Calculated properties

## TiNaKO3 (C2/c), +3% strain applied along the [010] axis
DFT (PBEsol) results
lattice parameter a: 5.718 Å
unit cell dimension b: 11.32 Å
lattice constant c: 5.413 Å
mass per unit volume: 3.023 g/cm³
average nearest-neighbor distance: 2.074 Å
shortest Na–neighbor distance in the first coordination shell: 2.317 Å

## Al3Zr4C6 (P63/mmc)
AM05 results
mean density of states in a window of roughly ±0.4 eV centred on EF: 0.097 states/eV per atom